compound  space group  system  method  remark  result
perovskite LuLaO3  -  +2% equibiaxial strain in (001), other strain components zero  DFT-r2SCAN  -  strain energy 12.11 meV atom⁻¹; average in-plane stress (tensile positive) 6.340 GPa
D019 Co3W  P6_3/mmc, No. 194  uniaxial strain ∥ [0001]: -3%  DFT-HSE06  doubtful  strain energy 16.12 meV atom⁻¹; uniaxial tensile stress (negative in compression) -14.46 GPa
Al3P2As  Imm2  +1% biaxial strain in the (100) plane  DFT-PBEsol  -  strain energy 2.155 meV atom⁻¹; average in-plane stress (tensile positive) 1.635 GPa
Z-phase CrNbN  -  uniaxial strain ∥ [001]: +2%  MACE-MPA-0 (machine-learned potential)  -  strain energy 3.015 meV atom⁻¹; uniaxial tensile stress (negative in compression) 4.871 GPa
monoclinic intermetallic Ru2Co2Ni  P2/m, No. 10  -3% equibiaxial strain in (001), other strain components zero  DFT-HSE06  doubtful  strain energy 40.85 meV atom⁻¹; average in-plane stress (tensile positive) -16.64 GPa
Y2ScInN4  Cmmm  +2.4% biaxial strain in the (001) plane, other dimensions held  DFT-PBEsol  -  strain energy 19.34 meV atom⁻¹; average in-plane stress (tensile positive) 9.291 GPa
tetragonal zirconium telluride ZrTe  P4/nmm, No. 129  +2.4% equibiaxial strain in (001), other strain components zero  HSE06+D3(BJ)  -  strain energy 20.03 meV atom⁻¹; average in-plane stress (tensile positive) 5.585 GPa
PbSe2  I4/mcm  -0.75% biaxial strain in the (001) plane  DFT-PBEsol  -  strain energy 0.815 meV atom⁻¹; average in-plane stress (tensile positive) -0.609 GPa